[DFT (r2SCAN)] tetragonal Al3Y2La in No. 123: interband ε2 (0.5 eV) = 9.9, interband ε2 (0.75 eV) = 27, interband ε2 (1 eV) = 34, interband ε2 (1.25 eV) = 35, interband ε2 (1.5 eV) = 41, interband ε2 (2 eV) = 29
[DFT (r2SCAN)] hexagonal Hf6BAs2 in No. 189: interband ε2 (0.5 eV) = 36, interband ε2 (0.75 eV) = 29, interband ε2 (1 eV) = 22, interband ε2 (1.25 eV) = 24, interband ε2 (1.5 eV) = 29, interband ε2 (2 eV) = 27
[DFT (r2SCAN)] monoclinic Al8Pd3Ca3 in No. 12: interband ε2 (3 eV) = 13, interband ε2 (5 eV) = 5.4
[DFT (r2SCAN)] orthorhombic Au3PdLa3 in No. 44: interband ε2 (3 eV) = 9.4, interband ε2 (5 eV) = 6.6
[DFT (r2SCAN)] hexagonal Hg3Tb in No. 194: interband ε2 (0.5 eV) = 104, interband ε2 (0.75 eV) = 63, interband ε2 (1 eV) = 49, interband ε2 (1.25 eV) = 33, interband ε2 (1.5 eV) = 26, interband ε2 (2 eV) = 13
[r2SCAN+rVV10] hexagonal FeHo6Sb2 in No. 189: interband ε2 (0.5 eV) = 46, interband ε2 (0.75 eV) = 37, interband ε2 (1 eV) = 30, interband ε2 (1.25 eV) = 26, interband ε2 (1.5 eV) = 19, interband ε2 (2 eV) = 13
[DFT (r2SCAN)] Y3AgAl2 in P4/mmm: interband ε2 (0.5 eV) = 30, interband ε2 (0.75 eV) = 24, interband ε2 (1 eV) = 26, interband ε2 (1.25 eV) = 27, interband ε2 (1.5 eV) = 28, interband ε2 (2 eV) = 25
[DFT (r2SCAN)] ThCr2Si2-type Ni2LaAs2: interband ε2 (3 eV) = 8.1, interband ε2 (5 eV) = 9.5
[DFT (r2SCAN)] Cu3Pd3Se8 in R-3m: interband ε2 (0.5 eV) = 35, interband ε2 (0.75 eV) = 29, interband ε2 (1 eV) = 23, interband ε2 (1.25 eV) = 24, interband ε2 (1.5 eV) = 25, interband ε2 (2 eV) = 20
[DFT (r2SCAN)] YSc3Zr2N6 in C2/m: interband ε2 (0.5 eV) = 8.4, interband ε2 (0.75 eV) = 3.8, interband ε2 (1 eV) = 1.5, interband ε2 (1.25 eV) = 0.82, interband ε2 (1.5 eV) = 0.53, interband ε2 (2 eV) = 0.29
[DFT (r2SCAN)] monoclinic CuRuLa4 in No. 15: interband ε2 (3 eV) = 12, interband ε2 (5 eV) = 6.5
[DFT (r2SCAN)] Zr5Si2Sb2 in Cmce: interband ε2 (0.5 eV) = 61, interband ε2 (0.75 eV) = 46, interband ε2 (1 eV) = 38, interband ε2 (1.25 eV) = 27, interband ε2 (1.5 eV) = 21, interband ε2 (2 eV) = 14
[DFT (r2SCAN)] tetragonal Pt5Pd2Nb in No. 139: interband ε2 (0.5 eV) = 98, interband ε2 (0.75 eV) = 90, interband ε2 (1 eV) = 71, interband ε2 (1.25 eV) = 63, interband ε2 (1.5 eV) = 49, interband ε2 (2 eV) = 31
[DFT (r2SCAN)] tetragonal Zn5Cu4Ir in No. 123: interband ε2 (0.5 eV) = 100, interband ε2 (0.75 eV) = 52, interband ε2 (1 eV) = 34, interband ε2 (1.25 eV) = 21, interband ε2 (1.5 eV) = 14, interband ε2 (2 eV) = 8.6
[DFT (r2SCAN)] Ca2Au6Sn in P-3m1: interband ε2 (3 eV) = 6.1, interband ε2 (5 eV) = 5.5
[DFT (r2SCAN)] monoclinic zinc in No. 12: interband ε2 (3 eV) = 13, interband ε2 (5 eV) = 1.6